First-principles data

Q: What does r2SCAN give for a B1 Cu1 Ti1(001) slab [No. 63] (d_slab = 7.5 Å)?
A: The γ_surf is 2.92 J/m^2.

Q: What does AM05 give for a Cu1 Lu1 O2(11-20) slab [No. 166] (d_slab = 3.4 Å)?
A: The ionization potential is 4.85 eV.

Task: estimate the r2SCAN result for Ba1 La2 Ru6 Sb6 [No. 69].
Answer: mean nearest-neighbour (NN) distance of lanthanum for a coordination number of 16 3.551 angstrom

Task: estimate the r2SCAN result for Cu2 In1 Mg1 [No. 194].
Answer: average DOS within approximately ±0.4 eV of the Fermi level 0.268 states/eV per atom

Task: estimate the r2SCAN result for Mg2 N1 S5 Zn4 [No. 8] (intermediate pair configuration).
Answer: pair interaction energy E_int (negative values indicate attraction) -0.243 eV

Task: estimate the PBEsol+DMFT result for Mn1 Te6 Ti2 [No. 12].
Answer: largest lasting magnetic moment of any d shell in the paramagnetic regime 3.342 μB and largest instantaneous d-shell magnetic moment 3.533 μB

Task: estimate the HSE06 result for a Co1 Fe1 Rh2(100) slab [No. 119] (d_slab = 5.5 Å) (remark: doubtful: it includes the strain energy of another functional's geometry).
Answer: γ_surf 2.02 J/m^2

Q: What does PBEsol+DMFT give for the Mo_Fe defect in L12 Ni3Fe (Mo doping level: 25%)?
A: The largest lasting magnetic moment of any d shell in the paramagnetic regime is 2.599 μB and the largest instantaneous d-shell magnetic moment is 2.787 μB.

Q: What does LDA give for the Zn_Ge defect in α-germanium (1 out of 54)?
A: The average DOS within approximately ±0.4 eV of the Fermi level is 0.105 states/eV per atom.

Q: What does LDA give for an Al1 As1 Ga2 Se3(010) slab [No. 8] (d_slab = 3.9 Å)?
A: The ionization potential is 5.94 eV.

Q: What does r2SCAN give for Mg2 Pb1 Se2 Te1 [No. 36] (remark: doubtful: the result may have an error that comes from the set-up or the analysis)?
A: The m_e* is 0.53 m_e.

Q: What does rVV10 give for ordered MoS1.25Se0.25Te0.5 [No. 6]?
A: The calculated widest gap in the density of states around E_F is 0.491 eV and the calculated E_gap (HOMO-LUMO) is 0.491 eV.

Task: estimate the r2SCAN result for Pt substituting for Al (site 2 of 2) in D022 TaAl3 [I4/mmm] (1 in 27) (remark: doubtful).
Answer: substitution energy E_sub -0.86 eV

Q: What does r2SCAN give for the neutral v_Si defect in ordered ZrCuGe0.5Si0.5Sb [No. 115] (periodic cell with 32 atoms)?
A: The mean outward relaxation of the nearest neighbours around the defect is 0.025 angstrom and the largest host-atom relaxation distance is 0.083 angstrom.

Task: estimate the HSE03 result for a neutral W vacancy in TaWSe3Te [Imm2] (24-atom cell).
Answer: average DOS within approximately ±0.4 eV of the Fermi level 0.387 states/eV per atom

Task: estimate the r2SCAN result for a Ge1 Li2 Pb1 Se4(100) slab [No. 121] (d_slab = 10.3 Å).
Answer: ionization potential 6.09 eV